## Np₂Se₅ (P4₂/nmc), Sb_{Se} (4-fold site), 5% Sb
hybrid DFT (HSE06) results
total magnetization of the cell: 27.07 μB
maximum local spin moment: 3.517 μB

## CdCr2S4 (I41/amd), Al substituting for Cd, 1 in 4
DFT-LDA results
remark: doubtful: the moment doesn't fit the electron count, so bands are partly filled on this k-mesh
total magnetization of the cell: 24.28 μB
maximum local spin moment: 3.271 μB

## SnS2 (R-3m), Lu substituting for Sn (site 1 of 2), 1 in 12
HLE17 results
total magnetization of the cell: 1 μB
maximum local spin moment: 0.094 μB

## ZnCaSi₂N₄ (I4̄), V_{Ca} (q = 0), 40-atom cell
DFT (PBEsol) results
total magnetization of the cell: 2 μB
maximum local spin moment: 0.180 μB

## Mo₂SSe₂Te (R3m), Mo_{Te} (q = 0), 24-atom cell
DFT-LDA results
total magnetization of the cell: 1.998 μB
maximum local spin moment: 1.301 μB

## TaCo2 (Fd-3m), Hf substituting for Ta, 1 in 8
DFT (PBEsol) results
remark: doubtful
total magnetization of the cell: 5.389 μB

## Ag2HgSiS2Se2 (C2), Sb substituting for Se, 1 in 8
r2SCAN+D3(BJ) results
remark: doubtful
total magnetization of the cell: 0.333 μB
maximum local spin moment: 0.080 μB

## wolframite-type scandium niobate (P2/c), Te_{Nb}, 1 in 4
DFT (r2SCAN) results
total magnetization of the cell: 1 μB
maximum local spin moment: 0.157 μB

## Sn₂PbMgTe₄ (P2/m), Sb_{Pb}, 1 in 4
hybrid DFT (HSE06) results
remark: doubtful
total magnetization of the cell: 1 μB

## ferric chloride (P1), Mn_{Fe} (site 1 of 2), 1 in 8
rVV10 results
total magnetization of the cell: 1 μB
maximum local spin moment: 3.585 μB

## Al₃In₄As₆Sb (Cm), Pb_{In} (site 1 of 4), 1 in 12
r2SCAN+rVV10 results
remark: doubtful
total magnetization of the cell: 0.250 μB
maximum local spin moment: 0.035 μB

## In₆Se₅S (P3m1), Zn_{In} (site 2 of 6), 1 in 18
HSE06+D3(BJ) results
remark: doubtful
total magnetization of the cell: 1 μB

## Zn₂SiO₅ (Cm), Al_{Zn}, 1 in 8
PBEsol+U results
total magnetization of the cell: 1 μB
maximum local spin moment: 0.643 μB

## PtSn₃S₆Se₂ (P3m1), Sb_{Se} (next to 3 Pt), 1 in 6
r2SCAN+D3(BJ) results
remark: doubtful
total magnetization of the cell: 0.125 μB
maximum local spin moment: 0.021 μB

## VMnP₂O₈F₂ (P1̄), v_{F} (q = 0), 28-atom cell
N12 results
total magnetization of the cell: 9.001 μB
maximum local spin moment: 3.515 μB

## MnS2O6F2 (P-3), neutral Cu interstitial, 33-atom cell
r2SCAN+rVV10 results
remark: doubtful
total magnetization of the cell: 16 μB